Computed values

| Formula | System | Method | Remark | Result |
|---|---|---|---|---|
| monoclinic HfO$_{2}$($\bar{1}$11) hydroxylated to 2.3 bridged and 2.3 terminal OH groups/nm² | surface O atom (bonded to 3 Hf, and to Hf of the adsorbate; 1.2 Å below the adsorbate-free surface's top heavy atom) beside the adsorbed product of the step O-Hf(NMe2)3* + O3 → O-Hf(NMe2)2(NMeCH2-OOOH)* (earlier: Hf(NMe2)4 binds at O-H and loses NMe2 as HNMe2), adsorbed at an areal density of 0.76/nm² | r2SCAN ΔSCF on r2SCAN+rVV10 geometries | its lab check passed, but had no case like this; the product may have lower forms | O 1s BE (vs. E$_{vac}$ of the adsorbate-free surface, one-point calibration to experiment) 535.01 eV; O 1s chemical shift referenced to the substrate's own O 1s line -0.20 eV; initial-state contribution to the substrate-referenced oxygen 1s binding-energy shift -0.18 eV; final-state component of the O 1s CLS (referenced to the substrate line) -0.02 eV |
| Si(100)-(2×1) with two Cl atoms per dimer, one at each end | O atom (in C3H6O; bonded to C, and to Si of the surface) of reacted acetone (inserted into a surface Si-Si bond), adsorbed at an areal density of 0.85/nm² | HSE06 ΔSCF on r2SCAN+rVV10 geometries | other products may be lower | O 1s BE (vs. E$_{vac}$ of the adsorbate-free surface, one-point calibration to experiment) 537.11 eV |